Computed values

Formula	Space group	Case	Functional	Remark	Result
CuNiRhTa	I-4m2, tetragonal	-	r²SCAN	-	DOS near EF (about ±0.4 eV) 0.429 states/eV per atom
Ir5WTi6	Cmmm, orthorhombic	neutral Ir vacancy (site 3 of 3), calculated in a cell of 36 atoms	HSE	-	DOS near EF (about ±0.4 eV) 0.456 states/eV per atom
MoTa4Se10	Cm, monoclinic	neutral Se vacancy (site 1 of 10), calculated in a cell of 45 atoms	r²SCAN+D3(BJ)	-	DOS near EF (about ±0.4 eV) 0.461 states/eV per atom
GaRhLi2	F-43m, cubic	-	vdW-DF	-	DOS near EF (about ±0.4 eV) 0.314 states/eV per atom
Al4CoFe2	I4/mmm, tetragonal	-	MS-B86bl	doubtful: the average over energy may be far from the value at the Fermi level itself, and can even change the other way	DOS near EF (about ±0.4 eV) 0.678 states/eV per atom
GaZr2N	R3m, rhombohedral	neutral Ga vacancy, calculated in a cell of 28 atoms	HSE	-	DOS near EF (about ±0.4 eV) 0.382 states/eV per atom
NbTaHfN3	P3m1, trigonal	neutral Nb vacancy (site 2 of 2), calculated in a cell of 48 atoms	r²SCAN	-	DOS near EF (about ±0.4 eV) 0.298 states/eV per atom
Rh3W	P63/mmc, hexagonal	Re replacing W, doped with 25% rhenium	r²SCAN+SOC	-	DOS near EF (about ±0.4 eV) 0.759 states/eV per atom
SnRhIrHf	I-4m2, tetragonal	Zr replacing Hf, 1-in-8 replacement	GGA-PBEsol	doubtful	DOS near EF (about ±0.4 eV) 0.437 states/eV per atom
TiSn2TaSe8	C2/m	neutral Sn interstitial, 24-atom cell	r²SCAN+D3(BJ)	-	DOS near EF (about ±0.4 eV) 0.347 states/eV per atom
ZrTi2TaGe2	P4mm	-	r²SCAN	-	DOS near EF (about ±0.4 eV) 0.663 states/eV per atom
Ta2Nb4As3P3	Cm	neutral P-on-As antisite (next to 2 Nb and 4 Ta), 36-atom cell	HSE	-	DOS near EF (about ±0.4 eV) 0.169 states/eV per atom
Al4Pd3PtLa2	P-4m2, tetragonal	Si replacing Al (site 2 of 3), 1-in-16 replacement	r²SCAN+rVV10	-	DOS near EF (about ±0.4 eV) 0.656 states/eV per atom
ScZrS	P4/nmm	In substituting for Sc, 1 in 8	HSE	-	DOS near EF (about ±0.4 eV) 0.540 states/eV per atom
Nb2WReSe8	Pmm2	In substituting for Re, 1 in 4	r²SCAN	-	DOS near EF (about ±0.4 eV) 0.273 states/eV per atom; electron spin polarization in an energy window around EF -35.91 %; maximum atom-resolved spin moment 0.550 μB
AgAu6Mg	P-6m2, hexagonal	Li replacing Au (site 2 of 2), 1-in-18 replacement	optB86b-vdW	-	DOS near EF (about ±0.4 eV) 0.293 states/eV per atom
Os2GdSi2	I4/mmm, tetragonal	Mo replacing Os, 1-in-10 replacement	HSE	-	DOS near EF (about ±0.4 eV) 0.422 states/eV per atom; electron spin polarization in an energy window around EF -4.61 %; net magnetic moment of the simulation cell (spin only) 35.79 μB; maximum atom-resolved spin moment 7.130 μB
Sb4As2TeSe3	Cm, monoclinic	-	rev-vdW-DF2	-	DOS near EF (about ±0.4 eV) 0.177 states/eV per atom; mixing energy relative to Sb2AsTe2 and Sb2AsSe2 in the C2/m structure 10.27 meV/atom
Ti2C	I41/amd, tetragonal	Gd replacing Ti, 1-in-16 replacement	GGA-PBEsol	-	DOS near EF (about ±0.4 eV) 0.587 states/eV per atom; electron spin polarization in an energy window around EF -1.15 %; net magnetic moment of the simulation cell (spin only) 7.109 μB; maximum atom-resolved spin moment 6.820 μB
orthorhombic WP2	-	Bi replacing W, 1-in-12 replacement	r²SCAN	-	DOS near EF (about ±0.4 eV) 0.227 states/eV per atom
RhV	P4/mmm, tetragonal	-	AM05	-	DOS near EF (about ±0.4 eV) 1.088 states/eV per atom
Ti6VSb2	P-62m	-	HSE	-	DOS near EF (about ±0.4 eV) 0.695 states/eV per atom
TiNb3Hf3C7	Cm, monoclinic	neutral C vacancy (site 3 of 7), calculated in a cell of 42 atoms	GGA-PBEsol	-	DOS near EF (about ±0.4 eV) 0.218 states/eV per atom
CeSi2	I41/amd	Ge substituting for Si, 1 in 20	r²SCAN	-	DOS near EF (about ±0.4 eV) 1.958 states/eV per atom